Calculated properties

r2SCAN+rVV10 predicts that C₁₅H₁₉NO₃S (space group P1̄) has a mh* along a of 3.4 m_0 and a hole effective mass at 21° from the c axis of 43 m_0.
r2SCAN+rVV10 predicts that BaCl₅Pd (space group Immm) has a mh* along a of 0.040 m_0, a mh* (∥ b) of 7.1 m_0 and a hole effective mass along c of 31 m_0.
r2SCAN+rVV10 predicts that CdCl₂FRb (space group P4/mmm) has a hole effective mass in the ab plane of 0.51 m_0 and a hole effective mass along c of 25 m_0.
r2SCAN+U gives Ni₃O₆Pd (space group R3) a hole effective mass in the ab plane of 1.4 m_0 and a hole effective mass along c of 1.9 m_0.
r2SCAN+U+rVV10 predicts that Br₄Cl₂K₂V (space group C2/m) has a mh* (∥ b) of 0.79 m_0, a hole effective mass along c of 1.0 m_0 and a hole effective mass along a* of 16 m_0.
r2SCAN+rVV10 predicts that Fr₂Sb₃ (space group Fmmm) has a mh* (∥ b) of 0.32 m_0, a hole effective mass along c of 0.76 m_0 and a mh* along a of 1.2 m_0.
DFT (r2SCAN) gives F₅SbZn (space group Cc) a hole effective mass at 6° from [101̄] of 1.6 m_0, a hole effective mass at 3° from [101] of 5.2 m_0 and a mh* (∥ b) of 6.4 m_0.
DFT (r2SCAN) predicts that AlMg₃Mo₅NaO₂₀ (space group P1̄) has a m* of holes at 4° from the a-axis of 23 m_0.
DFT (r2SCAN) predicts that PbGaF5 (space group I4/m) has a hole effective mass along c of 1.5 m_0.
r2SCAN+rVV10 gives AsGeP (space group P1) a hole effective mass at 10° from the c axis of 0.28 m_0, a m* of holes at 15° from the a-axis of 0.56 m_0 and a hole effective mass at 12° from the normal to the ac plane of 1.6 m_0.
DFT (r2SCAN) predicts that alpha-PbO2-type tin dioxide (space group Pbcn) has a mh* along a of 3.2 m_0, a mh* (∥ b) of 3.2 m_0 and a hole effective mass along c of 12 m_0.
r2SCAN+rVV10 predicts that C₄H₈Li₂N₈O₁₀ (space group P1̄) has a mh* (5° from b) of 3.9 m_0, a m* of holes at 4° from the a-axis of 10 m_0 and an effective mass of holes at 2° to the ab-plane normal of 22 m_0.
r2SCAN+rVV10 predicts that C₈H₂ClIN₂S₂Se₂ (space group Pc) has a mh* (∥ b) of 1.9 m_0, a m* of holes at 3° from the a-axis of 11 m_0 and an effective mass of holes at 3° to the ab-plane normal of 49 m_0.
DFT (r2SCAN) predicts that I₆K₂O₁₈Ti (space group R3̄) has a hole effective mass in the ab plane of 9.0 m_0 and a hole effective mass along c of 5.1 m_0.
DFT (r2SCAN) predicts that CeO₈P₂Sr (space group C2/m) has a mh* (∥ b) of 1.8 m_0, a hole effective mass at 20° from [101̄] of 9.5 m_0 and a hole effective mass at 21° from [101] of 23 m_0.
DFT (r2SCAN) gives In4Sn3O12 (space group P1) a hole effective mass at 24° from the normal to the bc plane of 5.1 m_0, a hole effective mass at 24° from [11̄0] of 8.4 m_0 and a hole effective mass at 21° from [111̄] of 15 m_0.
r2SCAN+rVV10 predicts that ClCsSe₂Th (space group P2₁/m) has a hole effective mass along c of 0.89 m_0 and a mh* (∥ b) of 2.5 m_0.
DFT (r2SCAN) predicts that Ba₂Hf₃O₈ (space group C2/m) has a mh* (∥ b) of 2.5 m_0, a hole effective mass at 30° from the normal to the bc plane of 2.8 m_0 and a hole effective mass at 30° from the c axis of 12 m_0.
r2SCAN+rVV10 gives Bi₅O₉Sr (space group P1) a hole effective mass at 14° from the normal to the bc plane of 3.0 m_0, a mh* (36° from b) of 11 m_0 and an effective mass of holes at 33° to the ab-plane normal of 27 m_0.
r2SCAN+rVV10 predicts that HgI₂Pb (space group R3m) has a hole effective mass in the ab plane of 0.61 m_0 and a hole effective mass along c of 0.41 m_0.
r2SCAN+rVV10 gives C₁₂H₁₈O₂ (space group P1̄) a m* of holes at 6° from the a-axis of 4.1 m_0 and a hole effective mass at 3° from the c axis of 18 m_0.
DFT (r2SCAN) gives Ag₃HS₂ (space group R3̄m) a hole effective mass in the ab plane of 3.2 m_0 and a hole effective mass along c of 0.29 m_0.
r2SCAN+rVV10 gives Li2SrThCl8 (space group P2/m) a m* of holes at 11° from the a-axis of 6.0 m_0 and an effective mass of holes at 11° to the ab-plane normal of 19 m_0.
r2SCAN+rVV10 predicts that BeCl₅Tl₃ (space group I4/mcm) has a hole effective mass in the ab plane of 1.4 m_0 and a hole effective mass along c of 8.0 m_0.